First-principles data

PBEsol run on KNaCa2Br6 [No. 146], in the KNaSr2Br6 lattice finished: lowest Γ-point phonon frequency excluding acoustic modes (imaginary reported as negative) = 38.37 1/cm
PBEsol run on V2NAs [No. 194] finished: lowest Γ-point phonon frequency excluding acoustic modes (imaginary reported as negative) = 111.4 1/cm, 300 K lattice-scattering resistivity in the basal plane = 37.67 μΩ-cm, c-axis electron-phonon resistivity at 300 K = 32.69 μΩ-cm, electron-phonon coupling constant λ = 0.688, electron MFP at 300 K = 2.726 nm
r2SCAN run on Ag2AlBS4 [No. 82], +1.5% (001) biaxial strain finished: lowest Γ-point phonon frequency excluding acoustic modes (imaginary reported as negative) = 36.53 1/cm, one-third of the trace of the high-frequency dielectric tensor = 6.039, zero-frequency electronic refractive index (directional average) = 2.457, signed birefringence (nε − nω) = -0.118
r2SCAN run on Ta8MnMo [No. 2], at p = 10 GPa finished: lowest Γ-point phonon frequency excluding acoustic modes (imaginary reported as negative) = 115.0 1/cm
PBEsol run on NbW2RuN4 [No. 156] finished: lowest Γ-point phonon frequency excluding acoustic modes (imaginary reported as negative) = 77.27 1/cm, 300 K lattice-scattering resistivity in the basal plane = 35.35 μΩ-cm, c-axis electron-phonon resistivity at 300 K = 344.3 μΩ-cm, electron-phonon coupling constant λ = 1.043, electron MFP at 300 K = 2.093 nm
PBEsol run on Ir2CoAl3 [No. 123] finished: lowest Γ-point phonon frequency excluding acoustic modes (imaginary reported as negative) = 99.63 1/cm
PBEsol run on AlAsO4 (aluminum arsenate) [No. 216] finished: lowest Γ-point phonon frequency excluding acoustic modes (imaginary reported as negative) = -114.8 1/cm, one-third of the trace of the high-frequency dielectric tensor = 2.130, zero-frequency electronic refractive index (directional average) = 1.459, signed birefringence (nε − nω) = 0.000 [expt.: AlAsO4 (trigonal, P3121): refractive index 1.596 (at 589.6 nm)]
r2SCAN run on YGaF6 [No. 225], -2% (001) biaxial strain finished: lowest Γ-point phonon frequency excluding acoustic modes (imaginary reported as negative) = -96.47 1/cm, one-third of the trace of the high-frequency dielectric tensor = 1.973, zero-frequency electronic refractive index (directional average) = 1.405, signed birefringence (nε − nω) = 0.003
r2SCAN run on Pb3CdSe4 [No. 12], -0.75% (010) biaxial strain finished: lowest Γ-point phonon frequency excluding acoustic modes (imaginary reported as negative) = 45.06 1/cm
r2SCAN run on M'-yttrium tantalate [No. 13], +1% (100) biaxial strain finished: lowest Γ-point phonon frequency excluding acoustic modes (imaginary reported as negative) = 111.6 1/cm, one-third of the trace of the high-frequency dielectric tensor = 4.279, zero-frequency electronic refractive index (directional average) = 2.069
PET-OMat-S (machine-learned potential) run on BeZn2HgTe4 [No. 111] finished: lowest Γ-point phonon frequency excluding acoustic modes (imaginary reported as negative) = 35.25 1/cm
r2SCAN run on Ag2HfSe3 [Imm2] finished: lowest Γ-point phonon frequency excluding acoustic modes (imaginary reported as negative) = 27.79 1/cm
r2SCAN run on NiAgPb4 [No. 123] finished: lowest Γ-point phonon frequency excluding acoustic modes (imaginary reported as negative) = 21.28 1/cm
r2SCAN run on Ga2AlNSb2 [No. 44] finished: lowest Γ-point phonon frequency excluding acoustic modes (imaginary reported as negative) = 50.75 1/cm
SevenNet-0 (machine-learned potential) run on Sc4ZrO4 [No. 87] finished: lowest Γ-point phonon frequency excluding acoustic modes (imaginary reported as negative) = 143.6 1/cm
PBEsol run on BaRuAs2 [No. 166] finished: lowest Γ-point phonon frequency excluding acoustic modes (imaginary reported as negative) = 71.87 1/cm, 300 K lattice-scattering resistivity in the basal plane = 36.03 μΩ-cm, c-axis electron-phonon resistivity at 300 K = 185.2 μΩ-cm, electron-phonon coupling constant λ = 0.516, electron MFP at 300 K = 4.513 nm
PBEsol run on PdPt5Ag2 [No. 71], +1.6% [001] uniaxial strain, lateral dimensions fixed finished: lowest Γ-point phonon frequency excluding acoustic modes (imaginary reported as negative) = 73.27 1/cm
PET-OMat-S (machine-learned potential) run on CdZnGe2Bi4 [I-4] finished: lowest Γ-point phonon frequency excluding acoustic modes (imaginary reported as negative) = 10.73 1/cm
PBEsol run on BaPtSn2 [No. 166] finished: lowest Γ-point phonon frequency excluding acoustic modes (imaginary reported as negative) = 66.17 1/cm, 300 K lattice-scattering resistivity in the basal plane = 18.66 μΩ-cm, c-axis electron-phonon resistivity at 300 K = 40.74 μΩ-cm, electron-phonon coupling constant λ = 0.350, electron MFP at 300 K = 9.233 nm
r2SCAN run on CsAgHfF6 [No. 149], shear strain of +2.25% between the [1-100] and [11-20] directions finished: lowest Γ-point phonon frequency excluding acoustic modes (imaginary reported as negative) = 19.27 1/cm
vdW-DF run on LiAl2 [No. 225] finished: lowest Γ-point phonon frequency excluding acoustic modes (imaginary reported as negative) = 153.3 1/cm
r2SCAN run on α-ThSi2-type lanthanum digermanide, +1.5% [001] uniaxial strain, lateral dimensions fixed finished: lowest Γ-point phonon frequency excluding acoustic modes (imaginary reported as negative) = 58.89 1/cm
PET-MAD-S 1.6 (machine-learned potential) run on T′-La2CuO4 [I4/mmm], +3% biaxial strain in the (110) plane finished: lowest Γ-point phonon frequency excluding acoustic modes (imaginary reported as negative) = 99.35 1/cm
PET-MAD-S 1.6 (machine-learned potential) run on Be2Zn3S4Se [No. 119] finished: lowest Γ-point phonon frequency excluding acoustic modes (imaginary reported as negative) = 75.76 1/cm, direction-averaged lattice contribution to the thermal conductivity at 300 K = 24.94 W/(m·K), lattice contribution to the thermal conductivity normal to the c axis at 300 K = 28.97 W/(m·K), κl,avg (300 K, no isotope scattering) = 27.16 W/(m·K)
PBEsol run on LaY3Sb2Se2 [No. 6], -1.5% (100) biaxial strain finished: lowest Γ-point phonon frequency excluding acoustic modes (imaginary reported as negative) = 63.04 1/cm
HSE06 run on In3Al2As5 [No. 160] finished: lowest Γ-point phonon frequency excluding acoustic modes (imaginary reported as negative) = 36.36 1/cm
r2SCAN run on In5GaAs3Bi3 [No. 156] finished: lowest Γ-point phonon frequency excluding acoustic modes (imaginary reported as negative) = 18.96 1/cm
HSE06 run on TaW5 [No. 65], -3.6% [001] uniaxial strain, lateral dimensions fixed finished: lowest Γ-point phonon frequency excluding acoustic modes (imaginary reported as negative) = 158.1 1/cm
WC run on chalcopyrite zinc germanium arsenide [No. 122] finished: lowest Γ-point phonon frequency excluding acoustic modes (imaginary reported as negative) = 62.42 1/cm
r2SCAN run on Hf2GaN [No. 194] finished: lowest Γ-point phonon frequency excluding acoustic modes (imaginary reported as negative) = 58.53 1/cm
PET-OMat-S (machine-learned potential) run on BaCu2SiSe2Te2 [No. 5] finished: lowest Γ-point phonon frequency excluding acoustic modes (imaginary reported as negative) = 33.51 1/cm
PBEsol run on RbTlGe2Cl6 [R3] finished: lowest Γ-point phonon frequency excluding acoustic modes (imaginary reported as negative) = 29.62 1/cm, one-third of the trace of the high-frequency dielectric tensor = 4.491, zero-frequency electronic refractive index (directional average) = 2.119